{"compound": "bare Cu(111) surface", "system": "C atom (in C4H10AlO; bonded to H, O and 2 C) of the adsorbed product of the step AlMe2(OiPr) → AlMe(OiPr)* + Me*, adsorbate coverage of 1.14 per nm²", "method": "PBEsol ΔSCF on r2SCAN+rVV10 geometries", "remark": "its lab check passed, but had no case like this; the product may have lower forms", "binding energy of the C 1s photoemission line (zero at the Fermi level, calibrated using one measured line) [eV]": 286.36}
{"compound": "Al₃Sc", "space_group": "No. 221", "system": "L1₂, sheared along [001] on (110), normal and other shear stresses relaxed", "method": "DFT-r2SCAN", "remark": "past the first instability in r2SCAN", "lowest vibrational frequency of a small supercell strained 24.5% in shear (rigid translations removed, imaginary shown as negative) [THz]": -1.92, "lowest vibrational frequency of a small supercell strained 28% in shear (rigid translations removed, imaginary shown as negative) [THz]": -3.09, "lowest vibrational frequency of a small supercell strained 31.5% in shear (rigid translations removed, imaginary shown as negative) [THz]": -3.80}
{"compound": "hexagonal La2O3", "space_group": "P-3m1", "system": "Zr on La's site, charge 0, spin 1/2, about Cs symmetry, nucleus: La with 7 O at 2.32 to 2.79 Å, 3.72 Å from the atom with the most spin", "method": "DD-PBE0 on HSE06 geometries", "remark": "hardly checked against measurements for such a metal; this charge is never the stable one; the isotropic part lacks core polarization", "isotropic HFCC for lanthanum-139 [MHz]": 48.1, "b(¹³⁹La) (A∥ = a_iso + 2b) [MHz]": -0.93}
{"compound": "amorphous In-Ga-Zn-O (In:Ga:Zn = 3:2:1)", "system": "Ga atom (bonded to 4 O and 1 H; to 6 O without the defect; 1.77 Å from the defect) at an O vacancy holding one H (charge -1; as H on metal; the missing O was bonded to 1 In, 2 Ga and 1 Zn; nearest metals Ga at 1.8 Å, In at 1.9 Å, Ga at 2.3 Å, Zn at 2.3 Å and Ga at 3.5 Å)", "method": "HSE06 on r2SCAN geometries", "remark": "such values missed their lab check; a learned potential made the glass; metals trap two of the electrons, and in HSE06 such forms are almost never as stable as charge +1; the sign means little, as η is near 1", "⁷¹Ga quadrupolar coupling constant C_Q [MHz]": -12.1}
{"compound": "F-43m AlAs host with tellurium incorporated at 3.12% of the arsenic lattice positions (6.8×10²⁰ cm⁻³)", "system": "periodically repeated neutral dopants, lattice constants fixed at the undoped r2SCAN values, no SOC", "method": "HSE06 on r2SCAN geometries", "remark": "not checked against measurements", "Fermi energy measured from the bottom of the conduction band [eV]": 0.323}
{"compound": "α-Al₂O₃(0001) (hydroxylated, bridging OH: 15.3 nm⁻²)", "system": "band of the bend of OH bonded to two Al (mixed with the bend of OH bonded to two Al and Hf; the lower in wavenumber of 2 such; one mode per cell) at the reacting site after the step O-H* + HfBr4 → O-HfBr3* + HBr, cell area 1.4 nm²", "method": "r2SCAN+rVV10", "remark": "not checked against measurements; the product may have lower forms", "absolute IR intensity A per cell (E-field perpendicular to the surface) [km/mol]": 22}
{"compound": "C on O's site with added H near the interface of amorphous HfO2 on amorphous In3GaZn2O8", "system": "2.5 Å into the amorphous In3GaZn2O8 from interface 1", "method": "DFT-HSE06", "remark": "one site in one model; the glass itself may hold the carrier; the passivant doesn't stay bonded at the defect; includes a wider rearrangement of the stack; its depth differs with its charge; this method missed its lab check", "(+7/+5) charge transition level above the VBM of amorphous In₃GaZn₂O₈ [eV]": 2.14}
{"compound": "reaction O2* → 2 O* on Si-terminated Mo3Si(110) precovered with 17.0 O per nm²", "system": "surface cell area 1.35 nm²", "method": "rev-vdW-DF2", "remark": "this method missed its lab check on clean surfaces' barriers; the layer has a lower arrangement that the search missed; the surface itself rearranges; counts from the reactant's rearranged layer; the search may have missed a lower arrangement of the layer; may include a further rebuilding of the surface; any barrier to entering the layer is left out", "apparent activation barrier, referenced to the gas-phase reactant [eV]": -2.51}
{"compound": "hydroxylated wurtzite-structure ZnO(101̄0) slab with 3.0 on-top OH, 3.0 bridging OH and 3.0 H₂O per nm²", "system": "reaction O-H* + Hf(NMe2)4 → O-Hf(NMe2)3* + HNMe2 (first ligand exchange), 1.34 nm² surface cell", "method": "HSE06-D3(BJ)//r2SCAN+rVV10", "remark": "not checked against measurements", "adsorption energy before reaction (negative if bound) [eV]": -1.50, "reaction energy with both reactants and products at infinite separation [eV]": -1.73, "best-site reaction energy including product desorption, from separated reactants to separated products (best of the sites found) [eV]": -1.78, "energy change from separated reactants to products still adsorbed on the surface [eV]": -1.64}
{"compound": "am-Ga₂O₃", "system": "O atom (bonded to 3 Ga at 1.84 to 1.96 Å), pristine structure from quench run 8", "method": "LAK on r2SCAN geometries", "remark": "such values missed their lab check; a learned potential made the glass", "oxygen-17 quadrupolar coupling C_Q [MHz]": 2.76}
{"compound": "reaction Ru(EtCp)2* → Ru(EtCp)* + (EtCp)* on Ru(10-15) precovered with 11.8 H per nm²", "system": "surface cell area 1.69 nm²", "method": "harmonic transition-state theory on optB88-vdW//rev-vdW-DF2", "remark": "the same calculation in rev-vdW-DF2 missed its lab check on clean surfaces' barriers; an adsorbate's ring lies on the surface, and has nearly left its metal; an adsorbed state may be short-lived; may be too fast, as any rise to the separated fragments isn't counted", "log10(kf/s⁻¹) at 200 °C": 7.2, "log10(kf/s⁻¹) at 300 °C": 8.2, "log10(kf/s⁻¹) at 400 °C": 9.0}
{"compound": "amorphous GaZnO_x (Ga/Zn = 5/1)", "system": "O atom (bonded to 3 Ga at 1.85 to 2.07 Å), pristine structure from quench run 6", "method": "LAK on r2SCAN geometries", "remark": "such values missed their lab check; a learned potential made the glass", "oxygen-17 quadrupolar coupling C_Q [MHz]": 4.82}
{"compound": "SiO₂/4H-SiC structure (polar faces) after nitridation", "system": "C atom (bonded to 1 H at 1.09 Å and 3 Si at 1.84 to 1.95 Å; bonded to the added H; 0.8 Å into the 4H-SiC from the interface at the C face (000-1) of 4H-SiC) at interstitial H (charge -1; 0.2 Å into the amorphous SiO2 from the interface at the C face (000-1) of 4H-SiC) in a stack", "method": "DFT-HSE06", "remark": "one small model of the interface; atoms move off their sites", "carbon partial atomic charge (IAO scheme, ground state) [e]": -1.00}
{"compound": "Si(100)-(2×1):H with one H per dimer Si atom", "system": "one impact of a neutral 50 eV Ar atom, normally incident, offset 0.1 Å from the centre of the widest interatomic gap at the top, straight-line path 1.91 Å from one Si 1.2 Å below the top and 0.15 Å from a second Si 2.5 Å below the top, Ts = 0 K, depth positive into the host from its highest atom, negative above", "method": "r2SCAN molecular dynamics", "remark": "one trajectory, not a mean", "kinetic energy (KE) of the substrate atoms at a simulation time of 0.8 fs [eV]": 0.00, "kinetic energy (KE) of the substrate atoms at a simulation time of 5 fs [eV]": 0.00, "kinetic energy (KE) of the substrate atoms at a simulation time of 9.2 fs [eV]": 0.00, "kinetic energy (KE) of the substrate atoms at a simulation time of 13.4 fs [eV]": 0.01, "kinetic energy (KE) of the substrate atoms at a simulation time of 17.6 fs [eV]": 0.03, "kinetic energy (KE) of the substrate atoms at a simulation time of 22 fs [eV]": 0.26}
{"compound": "splitting of ScF₂(H₂O)-OSc(OH)₂(H₂O) (Sc₂O₃ model cluster) at the Sc–O bond by H₂O₂ (its O–O bond remaining unbroken) under aqueous conditions", "system": "3 extra explicit H2O, [etchant] = 1 M, incoming ligand coordinates to the metal first", "method": "ωB97M-V/C-PCM//B3LYP-D4", "remark": "this method missed its lab check; the change with temperature is unreliable; the metal has fewer neighbors than in many solids, so may react far more easily than its film; the metal may hold too few waters; ωB97M-V's barriers on metals are below measured ones; forms with a further bridge, which can be much lower, were left out", "log10 of the per-bond transition state theory rate in s⁻¹ at 80 °C in 1 M etchant": 4.4}
{"compound": "clean (2×2)-reconstructed InAs(111)B surface", "system": "reaction GaCH3(g) → GaCH3* (adsorption of a growth species), 1.92 nm² surface cell", "method": "HSE06-D3(BJ)//r2SCAN+rVV10", "remark": "not checked against measurements; includes a rearrangement of the surface", "adsorption energy E_ads (negative if bound) [eV]": -2.00}